First-principles data

[DD-RSH-CAM] hexagonal La2O3 (P-3m1), interstitial Ti (remark: a lower state may be missing; a further charge may be stable; this method missed its lab check): highest stable charge = 4 e, lowest stable charge = -2 e
[r2SCAN+rVV10 with HSE06 band edges] monoclinic arsenic selenide, Al dopant on an As site (Al_{As}), Wyckoff position 4e, coordinated by 3 Se at 2.42 Å on average (remark: a further charge may be stable; a charge may not be stable): highest stable charge = 0.00 e
[HSE06] cubic yttria (Ia-3), Sn dopant on an Y site (Sn_{Y}), 8a site, CN = 6 (O), d_avg = 2.28 Å (remark: a further charge may be stable; this method missed its lab check): highest stable charge = 1 e
[HSE06] wurtzite GaN (P63mc), Sb on Ga's site (remark: a further charge may be stable): highest stable charge = 2 e, lowest stable charge = 0.00 e
[r2SCAN+rVV10 with HSE06 band edges] ZnTe (F-43m), H on Te's site (remark: this method missed its lab check): highest stable charge = 1 e, lowest stable charge = -2 e
[DD-RSH-CAM] 3C-silicon carbide, Ag dopant on a C site (Ag_{C}) (remark: a further charge may be stable): highest stable charge = 3 e, lowest stable charge = 0.00 e
[HSE06] AlSb (F-43m), H on Sb's site (remark: a further charge may be stable): highest stable charge = 2 e, lowest stable charge = -2 e
[DD-RSH-CAM] β-gallium(III) oxide, Cr dopant on a Ga site (Cr_{Ga}), 4i lattice site, nearest-neighbour shell of 6 O atoms, mean separation 2.00 Å (remark: the carriers may be the host's own; a charge may not be stable; this method missed its lab check): highest stable charge = 3 e